At the hybrid DFT (HSE06) level, the boron interstitial (B_i) in ordered Ga0.75Al0.25P in P-43m (chemically ordered alloy) shows a nearest-neighbour distance d_NN of B (neighbour: P), charge +3 of 1.97 Å, a nearest-neighbour distance d_NN of B (neighbour: P), charge +1 of 1.88 Å and a nearest-neighbour distance d_NN of B (neighbour: P), charge -1 of 1.82 Å.